DFT results

a-HfO₂ slab with 6.7 surface OH per nm², reaction OH* + Hhfac → hfac* + H2O (Hhfac = hexafluoroacetylacetone (enol)), 1.19 nm² periodic slab, gas held at 10 Pa / transition-state theory on HSE06-D3(BJ)//r²SCAN+rVV10 (remark: r2SCAN+rVV10 missed its lab check on sticking probabilities; one patch of a glass that a learned potential made) / log10 of the reactive sticking coefficient at 250 °C -0.1